Calculated properties

Calculations on the hexagonal InGaO3 (10-12)/tetragonal calcium peroxide (001) heterointerface with r2SCAN+rVV10 with HSE06 band edges yield a valence band lineup (film measured from the substrate) of -1.29 eV and a conduction band lineup (film measured from the substrate) of -3.11 eV.
Calculations on the tetragonal Ba2OTe (001)/cubic germanium telluride (110) heterointerface with r2SCAN+rVV10 with HSE06 band edges yield a valence band lineup (film measured from the substrate) of -0.742 eV and a conduction band lineup (film measured from the substrate) of 1.39 eV.
With r2SCAN+rVV10 with HSE06 band edges, we obtain for the tetragonal thorium oxysulfide (001)/cubic calcium sulfide (100) heterointerface, lattice match 2 a valence band lineup (film measured from the substrate) of -1.25 eV and a conduction band lineup (film measured from the substrate) of -2.80 eV.
With r2SCAN+rVV10 with HSE06 band edges, we obtain for I4/mmm Sr4P2O(001) on F-43m InSb(110) a valence band lineup (film measured from the substrate) of -0.525 eV.
With r2SCAN+rVV10 with HSE06 band edges, we obtain for the tetragonal zinc gallium selenide (001)/cubic silicon (100) heterointerface, lattice match 2 a valence band lineup (film measured from the substrate) of -1.69 eV and a conduction band lineup (film measured from the substrate) of -0.376 eV.
Calculations on the orthorhombic dicalcium silicate (100)/rhombohedral silver indium oxide (01-12) heterointerface with r2SCAN+rVV10 with HSE06 band edges yield a valence band lineup (film measured from the substrate) of -0.927 eV and a conduction band lineup (film measured from the substrate) of 3.39 eV.
Calculations on the rhombohedral Ba3As2O8 (0001)/palmierite-type strontium orthovanadate (0001) heterointerface with r2SCAN+rVV10 with HSE06 band edges yield a valence band lineup (film measured from the substrate) of -0.405 eV and a conduction band lineup (film measured from the substrate) of 0.632 eV.
Calculations on Immm CsS(011) on F-43m ZnS(110) with r2SCAN+rVV10 with HSE06 band edges yield a valence band lineup (film measured from the substrate) of 2.58 eV and a conduction band lineup (film measured from the substrate) of 1.88 eV.
Calculations on the rhombohedral aluminum carbide (0001)/hexagonal molybdenum diselenide (0001) heterointerface with r2SCAN+rVV10 with HSE06 band edges yield a valence band lineup (film measured from the substrate) of 0.608 eV and a conduction band lineup (film measured from the substrate) of 1.35 eV.
With r2SCAN+rVV10 with HSE06 band edges, we obtain for the cubic SiGe (110)/tetragonal copper gallium sulfide (101) heterointerface a valence band lineup (film measured from the substrate) of 0.942 eV and a conduction band lineup (film measured from the substrate) of -0.234 eV.
With r2SCAN+rVV10 with HSE06 band edges, we obtain for the rhombohedral RbTmO2 (10-11)/orthorhombic perovskite yttrium scandate (100) heterointerface (remark: 4f levels left out) a valence band lineup (film measured from the substrate) of 0.403 eV and a conduction band lineup (film measured from the substrate) of -0.783 eV.
Calculations on P-4m2 Ga2AsP(001) [zincblende (100)] on I41/a SrMoO4(001) with r2SCAN+rVV10 with HSE06 band edges yield a valence band lineup (film measured from the substrate) of 4.34 eV and a conduction band lineup (film measured from the substrate) of 0.915 eV.
With r2SCAN+rVV10 with HSE06 band edges, we obtain for R-3m RbTmS2(10-11) on P42/mnm ZnF2(100) (remark: 4f levels left out) a valence band lineup (film measured from the substrate) of 4.12 eV and a conduction band lineup (film measured from the substrate) of 1.14 eV.
Calculations on Pm-3m RbAu(110) on Pm-3m BaSnO3(110) with r2SCAN+rVV10 with HSE06 band edges yield a valence band lineup (film measured from the substrate) of 2.69 eV and a conduction band lineup (film measured from the substrate) of 0.282 eV.
With r2SCAN+rVV10 with HSE06 band edges, we obtain for the orthorhombic calcium bromide (110)/rhombohedral alumina (11-23) heterointerface a valence band lineup (film measured from the substrate) of 0.898 eV and a conduction band lineup (film measured from the substrate) of -1.41 eV.
Calculations on the rhombohedral aluminum fluoride (01-12)/silica (001) [P4_12_12] heterointerface with r2SCAN+rVV10 with HSE06 band edges yield a valence band lineup (film measured from the substrate) of -1.87 eV and a conduction band lineup (film measured from the substrate) of 1.32 eV.
In the lab, the interface of Si with HfO2 shows a valence band offset of 2.5 eV (in size, film, internal photoemission) and a conduction band offset of 1.5 eV (HfO2's edge is the higher, approximate). With r2SCAN+rVV10 with HSE06 band edges, we obtain for Fd-3m Si(100) on Fm-3m HfO2(110) a valence band lineup (film measured from the substrate) of 3.46 eV and a conduction band lineup (film measured from the substrate) of -0.860 eV.
With r2SCAN+rVV10 with HSE06 band edges, we obtain for the tetragonal magnesium fluoride (110)/cubic cadmium sulfide (110) heterointerface a valence band lineup (film measured from the substrate) of -4.84 eV and a conduction band lineup (film measured from the substrate) of 2.69 eV.
Calculations on P42/ncm AuI(001) on Pnma MoO3(100) with r2SCAN+rVV10 with HSE06 band edges yield a valence band lineup (film measured from the substrate) of 2.71 eV and a conduction band lineup (film measured from the substrate) of 1.61 eV.
With r2SCAN+rVV10 with HSE06 band edges, we obtain for the tetragonal AlInP2 (100) [zincblende (110)]/cubic thorium dioxide (110) heterointerface a valence band lineup (film measured from the substrate) of 3.22 eV and a conduction band lineup (film measured from the substrate) of -0.623 eV.
Calculations on the rhombohedral RbHoSe2 (11-20)/rhombohedral NaInSe2 (10-11) heterointerface with r2SCAN+rVV10 with HSE06 band edges (remark: 4f levels left out) yield a valence band lineup (film measured from the substrate) of 0.700 eV and a conduction band lineup (film measured from the substrate) of 1.48 eV.
Calculations on the monoclinic SrBiO3 (010)/cubic calcium sulfide (100) heterointerface with r2SCAN+rVV10 with HSE06 band edges yield a valence band lineup (film measured from the substrate) of 0.116 eV and a conduction band lineup (film measured from the substrate) of -2.19 eV.
Calculations on the orthorhombic indium oxyfluoride (101)/rhombohedral germanium telluride (11-20) heterointerface with r2SCAN+rVV10 with HSE06 band edges yield a valence band lineup (film measured from the substrate) of -3.43 eV and a conduction band lineup (film measured from the substrate) of -0.991 eV.
Calculations on the cubic iridium triphosphide (110)/pyrochlore-type lanthanum zirconate (110) heterointerface with r2SCAN+rVV10 with HSE06 band edges yield a valence band lineup (film measured from the substrate) of 3.80 eV and a conduction band lineup (film measured from the substrate) of -1.05 eV.